Compound; System; Functional; Remark; Initial-state O 1s binding-energy shift (relative to its element's mean in the defect-free film) [eV]; Initial-state O 1s binding-energy shift (relative to the same atom without the defect) [eV]
a-InGaZnO4 (low density, 5.53 g/cc); "O atom (bonded to 3 In and 1 Zn; 3.58 Å from the defect) at an O vacancy (charge +2; the missing O was bonded to 2 In and 1 Zn; nearest metals Zn at 2.8 Å, In at 2.9 Å, Zn at 3.2 Å, In at 3.3 Å and Ga at 3.6 Å)"; DFT-r2SCAN; "not checked against measurements; a learned potential made the glass; without the cell's charged background, about 0.2 eV higher per unit of positive charge; with the core hole its sign may differ"; 0.51; 0.11